trigonal NiSeTe (space group P3m1) / DFT-PBEsol / DOS within ~0.4 eV of E$_F$ 0.479 states/eV per atom
orthorhombic HgZn$_2$Se$_3$ (mercury zinc selenide) (space group Imm2) / PBE+D3(BJ) / hole eff. mass (directional harmonic avg.) 0.110 m_0
silver subfluoride (Ag$_2$F) (space group P$\bar{3}$m1), (11$\bar{2}$0) facet, 7.6-Å-thick slab / DFT-PBE / workfunction 4.40 eV
monoclinic Al$_3$As$_4$In$_3$PSb (space group Cm) / DFT (r2SCAN) / longitudinal wave speed c$_L$ in a polycrystal 4.884 km/s / isotropic aggregate V$_S$ 2.732 km/s / Debye temperature (elastic) 305.3 K